DFT results

Ca3Cu2Hg2P4 in P-3m1 was studied in PBEsol, where its lowest optical phonon at the zone centre (negative if imaginary) equals 34.66 cm⁻¹.
rhombohedral Na2MgCdF6 in No. 146 was studied in SevenNet-0 (machine-learned potential), where its lowest optical phonon at the zone centre (negative if imaginary) equals 70.43 cm⁻¹.
Within PET-OMat-S (machine-learned potential), cubic HfCoNi4 in No. 216 is found to have a lowest optical phonon at the zone centre (negative if imaginary) of 90.63 cm⁻¹.
Within PBEsol, monoclinic Ag2ZnSnSe3Te in No. 8 is found to have a lowest optical phonon at the zone centre (negative if imaginary) of 31.37 cm⁻¹.